compound & space group & system & lab value & functional & result \\
\hline
wurtzite MgTe & #186 & external pressure of 2 GPa & MgTe (wurtzite, P63mc) at ambient pressure: a = 4.54, c = 7.39 Å (298 K), density = 3.86 g/cm³ (calculated density) & r2SCAN meta-GGA & lattice constant a 4.500 Å; lattice constant c 7.334 Å; density 3.922 g/cm³; mean distance to the nearest neighbour 2.753 Å; shortest distance from Te to its first shell of neighbours 2.753 Å; longest distance from Te to its first shell of neighbours 2.758 Å \\
LaYGaGe & #38 & - & - & HSE06 hybrid DFT & density of states within about 0.2 eV of the Fermi level 0.633 states/eV per atom; mean Fermi velocity 3.429 10⁵ m/s; shear modulus (Hill average) 46.87 GPa; Young's modulus (Hill average) 114.4 GPa; Poisson's ratio (Hill average) 0.220; longitudinal speed of sound in a polycrystal 4.654 km/s \\
Li4SrN2 & #141 & - & - & PBEsol+D3 & mean electron mass 0.26 m_e \\
Mg3Co2Ga & #123 & - & - & PBEsol+DMFT & theoretical band gap 0.00 eV \\